Calculated properties

Within r²SCAN, MnPt₁₂In₃ (P4/mmm, tetragonal) is found to have an In 5p orbital occupancy per atom of 2.1 and a centroid of the occupied In 5p PDOS (E_F = 0) of -4.76 eV.
Sr3NiRu2O9 (P-3m1) was studied in r2SCAN+U shifted to the HSE06 gap, where its computed optical absorption onset relative to E_g equals 0.12 eV, its threshold energy for direct absorption of 10 per micrometer equals 3.01 eV, its optical absorption coefficient for vertical transitions at a wavelength of 589 nm equals 0.00 per μm and its ideal PCE at 0.5 μm absorber thickness (direct transitions only) equals 9.9 %.
NdPS₄ (I4₁/acd, tetragonal) was studied in r²SCAN, where its Pugh's ductility index (B/G) equals 1.90, its speed of longitudinal sound waves equals 4.45 km s⁻¹, its transverse elastic wave velocity v_t equals 2.48 km s⁻¹, its average sound speed v_avg equals 2.76 km s⁻¹, its Debye temp. equals 283 K and its minimum lattice contribution to the thermal conductivity equals 0.62 W/m·K.
Within r²SCAN, TaRh₆In₅ (Cmmm, orthorhombic) is found to have a Ta 5d orbital occupancy per atom of 3.6, a centroid of the occupied Ta 5d PDOS (E_F = 0) of -3.66 eV, a Rh 4d orbital occupancy per atom of 8.4, a centroid of the occupied Rh 4d PDOS (E_F = 0) of -2.78 eV, an In 5s orbital occupancy per atom of 1.0 and a centroid of the occupied In 5s PDOS (E_F = 0) of -7.10 eV.
Within r²SCAN, Sc₃IrIn₂ (Cmmm, orthorhombic) is found to have an imaginary dielectric function ε_2 (interband only) at 0.5 eV of 62, an imaginary dielectric function ε_2 (interband only) at 0.75 eV of 47, an imaginary dielectric function ε_2 (interband only) at 1 eV of 33, an imaginary dielectric function ε_2 (interband only) at 1.25 eV of 25, an imaginary dielectric function ε_2 (interband only) at 1.5 eV of 23 and an imaginary dielectric function ε_2 (interband only) at 2 eV of 17.
Within r²SCAN, Nd₂Co₂SiC (Immm, orthorhombic) is found to have a ρλ along the worst axis of 58.4 ×10⁻¹⁶ Ω m².
Na₃Tb₃ZrS₈ (R-3m, rhombohedral) was studied in r²SCAN, where its shortest Zr–S bond length equals 2.60 Å, its shortest Tb–S bond length equals 2.74 Å and its shortest Na–S bond length equals 2.90 Å.
Within r²SCAN, Sr₂Rh₂Sn (C2/c, monoclinic) (remark: metallic, and in good metals electrons carry most of the heat) is found to have a Pugh's ductility index (B/G) of 2.29, a speed of longitudinal sound waves of 3.95 km s⁻¹, a transverse elastic wave velocity v_t of 2.08 km s⁻¹, an average sound speed v_avg of 2.32 km s⁻¹, a Debye temp. of 238 K and a minimum lattice contribution to the thermal conductivity of 0.53 W/m·K.
Fr₂KCrH₆ (Fm-3m, cubic) was studied in r2SCAN shifted to the HSE06 gap, where its long-wavelength limit of the optical refractive index n_∞ equals 1.80, its electronic part of the relative permittivity (ε_el) equals 3.23, its refractive index n (λ = 589 nm) equals 1.84, its V-number equals 28, its threshold energy for direct absorption of 1 per micrometer equals 4.91 eV and its computed optical absorption onset relative to E_g equals 0.27 eV.
HfNiB₄ (Pbam, orthorhombic) was studied in r²SCAN, where its average partial charge on hafnium by Bader partitioning equals 1.94 e, its average partial charge on nickel by Bader partitioning equals 0.23 e and its average partial charge on boron by Bader partitioning equals -0.54 e.
Within r2SCAN+U+rVV10, Tl₂VBr₂Cl₄ (C2/m, monoclinic) is found to have a conduction-band effective mass along the bc-plane normal of 3.0 mₑ, an effective mass of electrons along the crystallographic c axis of 3.2 mₑ and an electron effective mass along b of 41 mₑ.
Within r²SCAN, SrPt4Ga2Al (R-3m) is found to have a real part of the dielectric function at 633 nm of -4.9 and an imaginary relative permittivity (2nk) at 633 nm of 17.